Calculations on the band of the Si-Si stretch of SiH bonded to two Cl and Si (mixed with the symmetric Si-Cl stretch of Cl bonded to Si; motion of the slab's own bonds; one mode per cell) at the reacting site after the step SiH2Cl2(g) → SiHCl2* + H* (at an adatom and the nearest rest atom (bare Si and bare Si)) on clean Si(111)-2×2 with adatoms (cell area 1.5 nm²) with DFT (PBEsol) (remark: not checked against measurements; the product may have lower forms; less sure, as it couples to atoms that were held; rough, from few k-points) yield an integrated IR absorption intensity per cell, summed over both in-plane polarisations of 4.3 km/mol. With DD-RSH-CAM, we obtain for Cu on Zr's site in ZrSiO4 (I41/amd) (remark: this method missed its lab check) a q_max (stable charge states) of 1 e and a q_min (lowest stable charge state) of -3 e. Calculations on iodine in an interstitial position in TaN (P-6m2) (I_N plus the kicked-out N atom, p_I2 = 1 bar, competing compounds not considered) with r2SCAN+rVV10 on rescaled r2SCAN geometries (remark: not checked against measurements; the small cell strains the interstitial, raising its energy) yield a log10 of the equilibrium concentration of dissolved I in atoms per host atom at 100 °C of -221.5, a log10 of the equilibrium concentration of dissolved I in atoms per host atom at 400 °C of -125.1 and a log10 of the equilibrium concentration of dissolved I in atoms per host atom at 800 °C of -80.4. With LAK on r2SCAN+rVV10 geometries, we obtain for 2H-MoS2 (P63/mmc) doped on the S site to Cl/(Cl + S) = 6.25% (2.3×10²¹ cm⁻³) (bulk layered host, neutral dopants in periodic supercell geometry, lattice held at undoped r2SCAN+rVV10 values, site sym. 3m, w/o SOC) (remark: not checked against measurements; another form is close in energy, and other methods may prefer it; its carriers are neither clearly free nor bound; the conduction band edge is ill-defined) a shift on doping of the fourth-lowest level into which the conduction band edge splits (majority spin) of 0.085 eV, a spectral weight of the fourth-lowest level into which the conduction band edge splits (majority spin) of 15 %, a shift on doping of the fifth-lowest level into which the conduction band edge splits (majority spin) of 0.347 eV and a spectral weight of the fifth-lowest level into which the conduction band edge splits (majority spin) of 7 %. Calculations on the homogeneous gas-phase protolytic reaction between Ta(CH3O)2Br3 and CH3OH producing Ta(CH3O)3Br2 and HBr with transition-state theory with Eckart tunneling on ωB97M-V//ωB97X-D3(BJ) (remark: this method missed its lab check on rates) yield a log₁₀ of the second-order rate constant (cm³ molecule⁻¹ s⁻¹) in the infinite-pressure limit at 100 °C of -14.2, a log₁₀ of the second-order rate constant (cm³ molecule⁻¹ s⁻¹) in the infinite-pressure limit at 200 °C of -14.3, a log₁₀ of the second-order rate constant (cm³ molecule⁻¹ s⁻¹) in the infinite-pressure limit at 300 °C of -14.3 and a log₁₀ of the second-order rate constant (cm³ molecule⁻¹ s⁻¹) in the infinite-pressure limit at 400 °C of -14.3. Calculations on the reactant complex of the gas-phase ligand exchange Cu(P(CH3)3)(acac) + SiH3N(CH3)2 → Cu(N(CH3)2)(P(CH3)3) + SiH3OC(CH3)(CHC(CH3)(O)) (singlet; acac: acetylacetonate) with ωB97M-V//ωB97X-D3(BJ) (remark: not checked against measurements) yield a ΔH(298 K) relative to separated reactants of -44.2 kJ mol⁻¹. With DFT (r2SCAN), we obtain for the complex formed by a nitrogen-on-oxygen substitution and a strontium-on-zirconium substitution in monoclinic ZrO2 (charge +3, on the O site with 3 Zr at 2.05 to 2.16 Å, atom: Sr with 9 O at 2.20 to 3.12 Å and 1 N at 2.72 Å, part of the defect) a Sr Bader charge q (ground state) of 1.60 e. With HISS, we obtain for a vanadium-on-titanium substitution in anatase TiO2 (total spin moment of 1 μB in the +2 charge state and 0 μB in the +1 charge state) (remark: the same atoms are lower as another defect; such barriers missed their lab check, and real ones can be far lower) a classical electron-capture energy barrier from the crossing of the configuration-coordinate curves, initial charge +2 of 0.43 eV and an Eb (Marcus), electron capture, q = +2 of 0.43 eV. With RPBE + harmonic transition-state theory on rescaled rev-vdW-DF2 geometries and vibrations, we obtain for inward diffusion of B at the Si-terminated tetragonal WSi2(112) surface (1.2 B atoms/nm², from its most stable site up to 2.15 Å deep to that 2.15 to 4.3 Å deep) (remark: not checked against measurements; a lower route may have been missed; the saddle leads to a state with a displaced host atom) a log₁₀ rate constant (s⁻¹) at 200 °C of 0.9, a log₁₀ rate constant (s⁻¹) at 300 °C of 3.0 and a log₁₀ rate constant (s⁻¹) at 400 °C of 4.5. Calculations on an O atom (bonded to 2 In and 1 Ga; 1.70 Å from the defect) at interstitial H (charge -1; as a hydroxyl; nearest metals Ga at 2.5 Å, In at 2.7 Å, In at 2.8 Å, In at 3.0 Å and Ga at 3.0 Å) in amorphous mixed oxide of indium, gallium and zinc in the atomic proportions 2:3:1 with HSE06 on r2SCAN geometries (remark: such values missed their lab check; a learned potential made the glass; it may ionize in a larger cell; metals trap two of the electrons, and in HSE06 such forms are almost never as stable as charge +1) yield a ¹⁷O QCC (C_Q) of -3.37 MHz. With hybrid DFT (HSE06), we obtain for near-interface O interstitial in SiO2/Si(110) (1.7 Å into Si from interface 1, 2 Si bonds at q = 0, 2 Si bonds at q = -2) (remark: one site in one model; one charge is only metastable; its rebonding leaves an atom further out short of a bond; the defect moves or rebonds away from this site; its depth differs with its charge; this method missed its lab check; includes rebonding) a ΔQ = (Σ mi ΔR_i²)^½ between charge states 0 and -2 of 13.7 amu^½ Å. Calculations on gaseous CF2Cl2 (name: dichlorodifluoromethane) with G0W0@ωB97X-D3(BJ)//ωB97X-D3(BJ) yield a binding energy of occupied level 7, counted from the highest, with levels of like energy grouped of 16.4 eV, a binding energy of occupied level 8, counted from the highest, with levels of like energy grouped of 17.0 eV and a binding energy of occupied level 9, counted from the highest, with levels of like energy grouped of 19.4 eV. With PBEsol on HSE06 geometries, we obtain for Pt on Al's site in wurtzite AlN (P63mc) (charge 0, spin 3/2, about C3v symmetry, nucleus: Pt with 4 N at 2.09 to 2.10 Å, part of the defect and with the most spin) (remark: transition-metal guests' couplings missed their lab check; much of the isotropic part may be the PAW potential's error; the orbital term is left out, and may be large) an A_iso(¹⁹⁵Pt) of -567 MHz. With PBEsol + non-self-consistent spin-orbit coupling on rescaled r2SCAN geometries, we obtain for OsAl (Pm-3m) (remark: not checked against measurements) an area-normalised bulk conductance in the ballistic limit ([1-10] direction, 300 K) of 1.25 ×10¹⁵ S/m². With DFT (r2SCAN), we obtain for a vacancy on an O site with H incorporated, near the interface of Al2O3 on 4H-SiC(0001) (in a-Al2O3 0.8 Å from interface 1, the Si-face 4H-SiC(0001)/a-Al2O3 interface) (remark: one site in one model; a lower structure may be missing; not checked against measurements) a binding energy (positive if bound) relative to interstitial H 4.6 Å into the amorphous Al2O3 (Fermi level at the VBM of 4H-SiC) of 0.92 eV. With B2GP-PLYP-D3(BJ)//ωB97X-D3(BJ), we obtain for gaseous Rh(NO) (name: nitrosylrhodium) (remark: not checked against measurements; this method's vertical and adiabatic electronic energies are in an impossible order, so at least one is poor) an EA_v of 0.80 eV. Calculations on the complex formed by a substitutional beryllium impurity and a substitutional oxygen impurity in diamond (C) (charge-state-specific ground-state geometry) with hybrid DFT (HSE06) yield a lowest principal value of the defect elastic dipole, q = -2, Fermi energy at the valence-band maximum (expansion positive) of 6.1 eV, an intermediate principal value of the elastic dipole tensor (positive = expansive) for charge state -2, Fermi level at the VBM of 8.2 eV and a largest principal value of the elastic dipole tensor in charge state -2 with the Fermi level at the VBM (positive for lattice expansion) of 39.7 eV. With DFT (r2SCAN), we obtain for NaCl (Fm-3m) ([110] tensile deformation with full transverse and shear relaxation) (remark: past the first instability in r2SCAN) a strain energy at 22.5% tensile strain of 96.1 meV/atom, a strain energy at 25% tensile strain of 113.5 meV/atom, a strain energy at 25.6% tensile strain of 117.9 meV/atom, a strain energy at 26.2% tensile strain of 122.4 meV/atom, a strain energy at 27.5% tensile strain of 131.4 meV/atom and a strain energy at 28.1% tensile strain of 135.9 meV/atom. Calculations on an ordered monolayer of the alkyne C12H5F17 (R-C≡CH → RCC* + ½ H2, R = 1H,1H,2H,2H-perfluorodecyl) on uncoated RuAl(110) substrate with rev-vdW-DF2 (remark: not checked against measurements; r2SCAN+rVV10's magnetism here may be an artefact; a small difference, which magnifies errors) yield a reaction energy ΔEr per molecule inserted into the monolayer (from 2.28 to 2.66 molecules/nm², negative if downhill) of -4.1 eV and a reaction energy ΔEr per molecule inserted into the monolayer (from 2.66 to 3.19 molecules/nm², negative if downhill) of -2.2 eV. Calculations on Y on La's site next to interstitial O in hexagonal La2O3 (P-3m1) (charge -1, spin 1/2, about Cs symmetry, nucleus: La with 8 O at 2.37 to 3.21 Å, 2.39 Å from the atom with the most spin, mean of 2 alike) with hybrid DFT (HSE06) (remark: this charge is never the stable one; the isotropic part lacks core polarization) yield a smallest-magnitude principal value of the ¹³⁹La hyperfine tensor of -16.0 MHz, a principal ¹³⁹La hyperfine coupling of second-largest magnitude of -16.9 MHz and a principal ¹³⁹La hyperfine coupling of largest magnitude of -20.0 MHz. With RPBE, we obtain for Sc3OsC4 (Immm) (remark: not checked against measurements; the lattice has imaginary phonons at 295 K in one or more functionals) a total Fermi surface area, summed over both spins of 17.2 Å⁻², an average carrier speed at the Fermi level of 4.38 ×10⁵ m/s and a DOS at EF of 0.308 states/(eV atom). Calculations on C_i defect near the interface of nitrided SiO2 on the (11-20) face of 4H-SiC (5.3 Å from interface 2 in the amorphous SiO2 layer, with 1 O and 1 Si nearest neighbors at charge +2 versus 1 O and 2 Si at charge -1) with TASK (remark: one site in one model; includes a wider rearrangement of the stack; the same calculation in HSE06 missed its lab check) yield an effective Hubbard correlation energy U of the defect at charge +1 of -0.11 eV and an effective Hubbard correlation energy U of the defect at charge 0 of 3.70 eV. With optB88-vdW//rev-vdW-DF2, we obtain for the reaction CH3CH2I* → C2H5* + I* on Rh(111) precovered with 1.3 hfac per nm² (1.57 nm² cell, hfac: hexafluoroacetylacetonate) (remark: the same calculation in rev-vdW-DF2 missed its lab check on clean surfaces' barriers; any barrier to entering the layer is left out; further bonds break past the saddle) an apparent activation barrier, referenced to the gas-phase reactant of -1.35 eV. Calculations on Ge-Ge bond cleavage in Ge(GeH3)(OH)2-GeH3 (a cluster model of germanium) by HF2⁻ in aqueous solution (no further explicit solvent waters, etchant at 1 M, associative pathway) with ωB97M-V/C-PCM//B3LYP-D4 (remark: this method missed its lab check; with so few waters the separated reactants lie too high, so the etchant seems too reactive) yield a Gibbs free energy of the reactant complex relative to the separated reactants at 25 °C of 2.7 kJ mol⁻¹, a relative Gibbs energy of TS1 (Ge-F formation, 25 °C, separated reactants taken as zero) of 47.0 kJ mol⁻¹, a ΔG of the first intermediate (adduct) vs. separated reactants at 25 °C of 16.4 kJ mol⁻¹, a Gibbs energy of the 2nd intermediate with respect to the infinitely separated reactants at 25 °C (bond ruptured, new group attached to the centre) of 85.4 kJ mol⁻¹, a relative free energy of TS3 (2 H transfers, 25 °C, isolated reactants = 0) of 95.5 kJ mol⁻¹ and a Gibbs free energy of the product complex relative to the separated reactants at 25 °C of -27.2 kJ mol⁻¹.